First-principles data

Q: What does RPBE on rescaled r2SCAN geometries give for a suspended (112)-oriented film, 1.81 nm in thickness, of niobium arsenide in I41md (thickness: 16 atomic layers, surfaces: nonequivalent, top termination: Nb) (remark: not checked against measurements)?
A: The energy per atom relative to the bulk crystal at 0 K is 0.195 eV per atom and the surface excess energy based on nominal area at 0 K is 1.57 J m-2.

Q: What does r2SCAN+rVV10//rev-vdW-DF2 give for the reaction HI* → H* + I* on Si-terminated tetragonal MoSi2(112) precovered with 6.5 I per nm² (1.24 nm² cell) (remark: the same calculation in rev-vdW-DF2 missed its lab check on clean surfaces' barriers; the layer has a lower arrangement that the search missed; the surface itself rearranges)?
A: The apparent activation energy relative to the gas-phase reactant is 0.11 eV and the transition-state energy relative to that on the clean surface, both referenced to the gas phase is 0.38 eV.

Q: What does DFT-r2SCAN give for W at the coincidence interface of Cu(111) with N-terminated WC-type TaN(0001) (substituting for Cu 0.2 Å from the interface plane, one solute atom per 0.66 nm², matched at 4:3 surface cells, rotated by 30°, TaN strained by -0.6% and -0.6%) (remark: not checked against measurements; an idealized interface, with no sites tried inside the TaN; the two sides sheared, so it depends on the coverage)?
A: The solute segregation energy, referenced to a substitutional site in bulk Cu (negative values favour segregation) is -2.30 eV.

Q: What does RPBE//rev-vdW-DF2 give for H abstraction from CH3OH* forming CH3O* and H* on Ru(10-15) functionalized with 1.8 acac per nm² (1.69 nm² cell, acac: acetylacetonate) (remark: not checked against measurements)?
A: The Δ_rE for separately adsorbed species is -0.51 eV.

Q: What does r2SCAN+rVV10 give for single-layer HfOCl2 with the NbOI2-type structure (initialized with a polar distortion and relaxed) (remark: not checked against measurements; it has no polar well; another form is lower than the polar one)?
A: The Hf–O distance at Hf with 6 neighbours is 1.96 angstrom and the Hf–Cl distance at Hf with 6 neighbours is 2.54 angstrom.

Task: estimate the RPBE-D3//r2SCAN+rVV10 result for Sn(NMe2)4 adsorbed on GaN(0001), with NH2 on three in four of the top Ga atoms and NH3 on the rest (0.95 intact molecules per nm²) (remark: not checked against measurements; the slab has an unscreened polarization field).
Answer: adsorbate binding energy E_b (more negative = stronger binding) -0.67 eV

Task: estimate the HSE06 ΔSCF result for an O atom (bonded to 3 Ga at 1.89 to 2.09 Å and 1 In at 2.41 Å; 2.3 Å from the defect's centre; 6.5 Å into the amorphous InGa3Zn2O8 from the interface) at an O vacancy (charge 0; 6.5 Å into the amorphous InGa3Zn2O8 from the interface) in a stack of Al2O3 on InGa3Zn2O8 (both amorphous) (remark: atoms' shifts narrowly missed their lab check; one small model of the interface).
Answer: O 1s binding energy shift with respect to the same atom without the defect -0.22 eV

Task: estimate the r2SCAN+rVV10 result for an S atom (in F2S; bonded to 2 F, and to Ni of the surface) of reacted SF4 (split into F2S (on Ni) and 2 × F (on Si)) on bare NiSi(010), in the setting Pnma, whose b is the shortest axis (coverage 0.89 per nm²) (remark: the thin slab distorts; the surface is metastable, as it has a lower form; other products may be lower).
Answer: S-F bond length (min) 1.62 angstrom, longest S-F bond distance 1.63 angstrom, S(adsorbate)-Ni(surface) bond distance 2.10 angstrom and height above the topmost non-hydrogen atom of the adsorbate-free surface 1.9 angstrom

Task: estimate the r2SCAN+rVV10 result for the etch step *W + *OH + HBr(g) → *W-Br + H2O(g) (HBr turning OH into H2O; once the site has reacted with 1 HBr) on unmodified (001) face of monoclinic-phase WO3 (1.08 nm² supercell) (remark: not checked against measurements).
Answer: energy of adsorption before the reaction step (negative if bound) -0.60 eV, net reaction energy including product desorption, relative to the separated reactants 0.41 eV and energy of the adsorbed products relative to the separated reactants, before desorption -0.81 eV

Task: estimate the rev-vdW-DF2 result for CHCF2/Ir(100).
Answer: shortest adsorbate-to-substrate C–Ir bond distance 2.07 angstrom, carbon–hydrogen bond length in the adsorbate 1.10 angstrom, C–C bond length in the adsorbate 1.50 angstrom and r_max(C–F), adsorbate-internal bonds 1.43 angstrom

Task: estimate the DFT-PBEsol result for the band of the antisymmetric Ti-O stretch of O bonded to Mo and three Ti (one mode per cell) at the reacting site after the step O-H* + MoO2Cl2 → O-MoO2Cl* + HCl on TiN(111), with a full layer of O in the places of the next N, and H on one O in three (0.9 nm² cell) (remark: such values missed their lab check in r2SCAN+rVV10; an idealized termination; the product may have lower forms).
Answer: harmonic wavenumber 383 cm^-1

Task: estimate the harmonic transition-state theory on rev-vdW-DF2 result for splitting of RhCl(PF3)2* into RhCl(PF3)* and PF3* on the (111) face of rhodium with preadsorbed boron at 23.5 × 10¹⁴ cm⁻² (supercell area of 1.57 nm²) (remark: this method missed its lab check on clean surfaces' barriers; the layer has a lower arrangement that the search missed; the barrier may be far too high, as the path may not begin at the reactant's lowest pose; the surface itself rearranges; the search may have missed a lower arrangement of the layer; may be too fast, as any rise to the separated fragments isn't counted).
Answer: log10 of the reaction probability per gas-surface collision at 300 °C 0.0

Task: estimate the r2SCAN ΔSCF on HSE06 geometries result for an O atom (bonded to 1 H at 1.00 Å, 1 Zn at 1.97 Å, 1 Ga at 2.02 Å and 1 In at 2.35 Å; bonded to the added H; 1.6 Å into the amorphous In3GaZn2O8 from the interface) at an O vacancy with added H (charge +3; 0.9 Å into the amorphous In3GaZn2O8 from the interface) in a stack of Al2O3 on In3GaZn2O8 (both amorphous) (remark: atoms' shifts narrowly missed their lab check; one small model of the interface; includes a wider rearrangement of the stack; atoms move off their sites; the passivant doesn't stay bonded at the defect).
Answer: O 1s binding energy shift with respect to the same atom without the defect 2.59 eV

Q: What does HISS give for V_O close to the interface of SiO2 with unstrained Si0.25Ge0.75(001) (0.1 Å into the Si0.25Ge0.75 from interface 1, total charge +1, reaction: Si-H-Si → Si-Si + H on a nearby anion) (remark: one path at one site in one model; the products have a lower arrangement; not checked against measurements)?
A: The reverse activation energy is 1.44 eV and the energy of the final state relative to the initial state is 0.71 eV.

Q: What does DFT-r2SCAN give for HfO2 (polar orthorhombic, No. 29) doped with Si and Ti on 3.12% and 3.12% of the cation sites respectively (zero external stress, single Hf30SiTiO64 SQS cell, concerted ferroelectric switching via tetragonal geometry) (remark: the same calculation in r2SCAN+rVV10 missed its lab check; the tetragonal structure is distorted; real films switch at far lower fields)?
A: The intrinsic coercive field for forward switching, from the steepest slope of the energy path is 9.3 MV/cm and the homogeneous-switching coercive field from the path's steepest slope, backward is 12.3 MV/cm.

Task: estimate the HSE06 on r2SCAN geometries result for 3C-SiC:In (F-43m, [In] = 1.8×10²¹ cm⁻³, 3.7% of C sites) (periodically doped with neutral impurities, r2SCAN cell parameters from before doping, excluding SOC) (remark: not checked against measurements; one dopant per cell can't show mixed charge states; dopant states pin the Fermi level, so the carrier count is an estimate).
Answer: free-electron count per dopant 0.05

Q: What does DFT-HSE06 give for Cl on O's site in amorphous Ga-Zn oxide (Ga:Zn = 2:1) (at an O site originally bonded to Ga at 1.94 Å, Zn at 1.97 Å, Zn at 1.98 Å, Ga at 2.13 Å) (remark: a learned potential made the glass; not checked against measurements; one site in one model)?
A: The E_CBM - E(1+/1-) is -0.22 eV.

Q: What does RPBE on r2SCAN geometries give for In_i migration in ruthenium monosilicide in Pm-3m (remark: not checked against measurements)?
A: The migration energy for three-dimensional diffusion is 3.09 eV and the highest saddle-point energy along the In diffusion path relative to bulk In is 10.72 eV.

Q: What does HISS give for Sc_Hf-V_O in monoclinic hafnium dioxide (4-fold Hf-coordinated O site, mean distance 2.20 Å, total magnetic moment 1 μB for q = 0 and 0 μB for q = -1, metastable configuration for q = 0) (remark: this method missed its lab check)?
A: The E(0/1-) - E_VBM is 4.65 eV and the E_CBM - E(0/1-) is 1.92 eV.

Task: estimate the DFT-PBEsol result for Zr diffusion along the Σ5 (210)[001] symmetric tilt grain boundary in fcc Cu (remark: the same calculation in r2SCAN missed its lab check).
Answer: ΔE for moving the solute from its most stable bulk Cu site to the segregation site (negative = downhill) -1.50 eV

Q: What does HISS give for N on O's site near the interface of amorphous HfO2 on amorphous InGa3Zn2O8 (0.6 Å into the amorphous InGa3Zn2O8 from interface 1, at a site bonded to 1 Ga + 1 Hf + 1 Zn, Fermi level at the VBM of amorphous InGa3Zn2O8, against N2 molecules and O2 molecules) (remark: one site in one model; includes a wider rearrangement of the stack; not converged with the cell's size; not checked against measurements)?
A: The formation energy for a defect charge of +4 is -7.68 eV, the formation energy for a defect charge of +3 is -5.09 eV, the formation energy for a defect charge of +2 is -2.17 eV and the formation energy for a defect charge of +1 is 1.18 eV.

Q: What does r2SCAN+rVV10 give for a gain peak (mostly the Si-H stretch of SiH3 bonded to Si) in the infrared difference spectrum (after less before, reacting groups only, field normal to the surface, 20 cm-1 line width) of the step Si2H6(g) → Si2H5* + H* (at two bonded surface atoms (bare Si and bare Ge)) on H-terminated Si(110) (apart from the reaction site) (1.3 nm² surface cell) (remark: not checked against measurements; the product may have lower forms)?
A: The gain in integrated IR intensity per cell, taken as that of one line of matching height is 64 km/mol.

Task: estimate the HSE06 ΔSCF on r2SCAN+rVV10 geometries result for a surface O atom (bonded to Ti, and to Ti of the adsorbate; accepting an H bond from O; 0.1 Å above the adsorbate-free surface's top heavy atom) beside the adsorbed product of the step O-Ti(NMe2)3* + O3 → O-Ti(NMe2)2(NMeCH2-OOOH)* (earlier: Ti(NMe2)4 binds at O-H and loses NMe2 as HNMe2) on hydroxylated anatase TiO2(001), with 4.7 terminal OH per nm² (coverage 0.78 per nm²) (remark: its lab check passed, but had no case like this; the real surface's full reconstruction is left out; the product may have lower forms).
Answer: BE(O 1s) relative to E_vac of the surface prior to adsorption (single-line experimental calibration) 535.64 eV and ΔBE(O 1s) vs. the substrate peak -0.12 eV

Q: What does B3LYP-D4/C-PCM with no outer waters give for [Ca(NO3)(OH)(H2O)5] in water (distorted pentagonal bipyramidal, singlet, ligand bound by 1 O; ligand, in any protonation state: nitrate)?
A: The Ca–O(ligand) bond length is 2.499 angstrom, the calcium–hydroxide bond length is 2.292 angstrom, the shortest Ca–OH2 bond length is 2.399 angstrom and the max. calcium–water bond length r(Ca–O_w) is 2.590 angstrom.